CoIrZnGe (F$\bar{4}$3m) / r2SCAN / electrons per atom (filled shells, Co 3d) 8.0 / band centre from the Fermi level (filled shells, Co 3d) -1.93 eV / electrons per atom (filled shells, Ir 5d) 8.3 / band centre from the Fermi level (filled shells, Ir 5d) -3.30 eV / electrons per atom (filled shells, Zn 3d) 10 / band centre from the Fermi level (filled shells, Zn 3d) -7.70 eV
Ba3AgGa4 (Pmmn) / r2SCAN / electrons per atom (filled shells, Ba 5p) 6.0 / band centre from the Fermi level (filled shells, Ba 5p) -14.08 eV / electrons per atom (filled shells, Ag 4d) 9.8 / band centre from the Fermi level (filled shells, Ag 4d) -5.14 eV / electrons per atom (filled shells, Ga 4s) 1.4 / band centre from the Fermi level (filled shells, Ga 4s) -5.48 eV